Simulation summary

Crystal & Case & Theory & Remark & Result \\
\hline
hydroxylated hexagonal La2O3(0001) (10.0 OH nm⁻²) & reaction OH* + MeOH → OMe* + H2O (surface group's replacement), in-plane supercell area 1.20 nm² & r²SCAN+rVV10 & the saddle covers only part of the step & Bader charge of the reacting H atom at the transition state 0.61 e \\
hydroxylated bixbyite In2O3(111) with 3.4×10¹⁴ cm⁻² bridging OH groups & reaction O-H* + Ti(NMe2)4 → O-Ti(NMe2)3* + HNMe2 (first ligand exchange), in-plane supercell area 1.78 nm² & r²SCAN+rVV10 & other bonds change too & Bader charge of the reacting H atom at the transition state 0.57 e; Bader charge of the reacting Ti atom at the transition state 2.13 e; Bader charge of the reacting N atom at the transition state -1.21 e \\
(10-10)-oriented AlN functionalized with a single OH at every surface Al site and a single H at every surface N site & reaction O-H* + ZnEt2 → O-ZnEt* + C2H6 (first ligand exchange), A_cell = 0.93 nm² & r²SCAN+rVV10 & charges from the smooth valence density & Bader charge of the reacting H atom at the transition state 0.43 e; Bader charge of the reacting Zn atom at the transition state 0.99 e; Bader charge of the reacting C atom at the transition state -0.25 e \\